{"compound": "HfTa₄Ir₅", "space_group": "P4/mmm", "method": "GGA-PBEsol", "second-order elastic constant C33 [GPa]": 466.8, "second-order elastic constant C44 [GPa]": 118.2, "Poisson's ratio (Hill)": 0.340, "longitudinal wave speed cL in a polycrystal [km s⁻¹]": 4.628, "aggregate shear-wave velocity VS [km s⁻¹]": 2.278, "Debye temperature from elastic wave velocities [K]": 303.2}
{"compound": "PdZn₈", "space_group": "I4/mmm", "method": "GGA-PBEsol", "second-order elastic constant C33 [GPa]": 141.5, "second-order elastic constant C44 [GPa]": 33.05, "Poisson's ratio (Hill)": 0.372, "longitudinal wave speed cL in a polycrystal [km s⁻¹]": 4.221, "aggregate shear-wave velocity VS [km s⁻¹]": 1.903, "Debye temperature from elastic wave velocities [K]": 266.9}
{"compound": "RbLi₂SbBr₆", "space_group": "R3̄", "method": "GGA-PBEsol", "second-order elastic constant C33 [GPa]": 18.66, "second-order elastic constant C44 [GPa]": 4.34, "Poisson's ratio (Hill)": 0.278, "longitudinal wave speed cL in a polycrystal [km s⁻¹]": 2.485, "aggregate shear-wave velocity VS [km s⁻¹]": 1.377, "Debye temperature from elastic wave velocities [K]": 141.8}
{"compound": "YScVAsO8", "space_group": "I-4m2", "method": "GGA-PBEsol", "second-order elastic constant C33 [GPa]": 324.8, "second-order elastic constant C44 [GPa]": 49.57, "ω_max(Γ) of the simulation cell [cm-1]": 903.6, "ΔE_mix vs. I4̄m2 Y₂VAsO₈ and I4̄m2 Sc₂VAsO₈ [meV per atom]": 26.77, "Poisson's ratio (Hill)": 0.329, "longitudinal wave speed cL in a polycrystal [km s⁻¹]": 7.054}
{"compound": "CaMgCu", "space_group": "P4/nmm", "method": "BEEF-vdW", "second-order elastic constant C33 [GPa]": 55.80, "second-order elastic constant C44 [GPa]": 23.86, "Poisson's ratio (Hill)": 0.269}
{"compound": "Nb₅B₂P", "space_group": "I4/mcm", "method": "HSE", "second-order elastic constant C33 [GPa]": 459.2, "second-order elastic constant C44 [GPa]": 195.1, "Poisson's ratio (Hill)": 0.210}
{"compound": "CsK₂AsO₄", "space_group": "I4̄2m", "method": "GGA-PBEsol", "second-order elastic constant C33 [GPa]": 36.02, "second-order elastic constant C44 [GPa]": 10.05, "Poisson's ratio (Hill)": 0.366, "longitudinal wave speed cL in a polycrystal [km s⁻¹]": 3.608, "aggregate shear-wave velocity VS [km s⁻¹]": 1.657, "Debye temperature from elastic wave velocities [K]": 205.1}
{"compound": "Sc₂GeN", "space_group": "P6₃/mmc", "method": "GGA-PBEsol", "second-order elastic constant C33 [GPa]": 256.6, "second-order elastic constant C44 [GPa]": 94.42, "Poisson's ratio (Hill)": 0.220, "longitudinal wave speed cL in a polycrystal [km s⁻¹]": 7.158, "aggregate shear-wave velocity VS [km s⁻¹]": 4.291, "Debye temperature from elastic wave velocities [K]": 573.3}
{"compound": "Cs₂SnBr₄I₂", "space_group": "I4/mmm", "method": "GGA-PBEsol", "second-order elastic constant C33 [GPa]": 14.53, "second-order elastic constant C44 [GPa]": 7.57, "Poisson's ratio (Hill)": 0.281, "longitudinal wave speed cL in a polycrystal [km s⁻¹]": 1.987, "aggregate shear-wave velocity VS [km s⁻¹]": 1.096, "Debye temperature from elastic wave velocities [K]": 108.3}
{"compound": "Hf₆GeAs₂", "space_group": "P6̄2m", "method": "GGA-PBEsol", "second-order elastic constant C33 [GPa]": 219.8, "second-order elastic constant C44 [GPa]": 84.96, "Poisson's ratio (Hill)": 0.279, "longitudinal wave speed cL in a polycrystal [km s⁻¹]": 4.414, "aggregate shear-wave velocity VS [km s⁻¹]": 2.446, "Debye temperature from elastic wave velocities [K]": 305.3}
{"compound": "Ti₄PdZn", "space_group": "P4/mmm", "method": "r²SCAN", "second-order elastic constant C33 [GPa]": 146.6, "second-order elastic constant C44 [GPa]": 94.69, "Poisson's ratio (Hill)": 0.311, "longitudinal wave speed cL in a polycrystal [km s⁻¹]": 5.814, "aggregate shear-wave velocity VS [km s⁻¹]": 3.048, "Debye temperature from elastic wave velocities [K]": 402.9}
{"compound": "Cs₂K₂CdAs₂", "space_group": "R3̄m", "method": "r²SCAN", "second-order elastic constant C33 [GPa]": 33.11, "second-order elastic constant C44 [GPa]": 3.38, "Poisson's ratio (Hill)": 0.325, "longitudinal wave speed cL in a polycrystal [km s⁻¹]": 2.572, "aggregate shear-wave velocity VS [km s⁻¹]": 1.309, "Debye temperature from elastic wave velocities [K]": 123.9}